Ag2SnF7 in C2/c; the RPA on formation and cohesion (on r2SCAN's orbitals) (remark: from white Sn); RPA-calculated E<sub>form</sub> -1.84 eV per atom
triclinic Ba<sub>2</sub>Ir<sub>3</sub>O<sub>8</sub> in P-1; r²SCAN; atomic volume 15 Å^3/atom